Calculations on LaPt3B [P4mm] with PBE yield a crystal density of 14.35 g/cm³, a formation energy with respect to competing phases of -37 meV per atom, a cohesive energy (E_coh) of 6.31 eV/atom and a DOS(E_F) of 0.12 per eV per atom. Calculations on Tl3InCl6 [C2/m] with HSEsol yield a cell volume per atom of 30.5 Å3/atom. With r2SCAN, we obtain for BiPd4Te3 [P-6m2] a cell volume per atom of 22.0 Å3/atom. Calculations on NaBeAs [P6_3/mmc] with HSEsol yield a formation energy from the elements of -0.49 eV/atom. With r2SCAN, we obtain for K4CuO4 [C2/m] a max. atomic moment of 0.23 μ_B, a spontaneous magnetization of 0.07 T and an energy gain of the FM state over the most stable alternative spin configuration of 0.0 meV per magnetic atom. Calculations on Cs4BaBr6 [R-3c] with r2SCAN+rVV10 yield a magnetization M of 0.00 μB per atom. Calculations on Sr(N3)2 [Fddd] with r2SCAN yield a crystal density of 2.73 g/cm³, a formation energy with respect to competing phases of 44 meV per atom and a cohesive energy (E_coh) of 4.59 eV/atom. In the lab, Sr(N3)2 (Fddd) shows a density of 2.73 g/cm³. With r2SCAN, we obtain for dolomite-type SrMg(CO3)2 a computed minimum vertical gap between the valence and conduction bands of 5.92 eV.